Computed values

crystal & space group & case & theory & remark & equilibrium activation energy for diffusion by the N vacancy mechanism, relative to its most stable site (Zr-rich limit) [eV] & activation energy for N-vacancy-mediated diffusion at equilibrium under N-rich conditions, referenced to the most stable site [eV] \\
\hline
ZrN & Fm-3m & dissolved Ga, rich limits set by the pure elements or spontaneous vacancies, ignoring other compounds & PBEsol on r2SCAN geometries & the same calculation in r2SCAN missed its lab check & 3.03 & 11.03 \\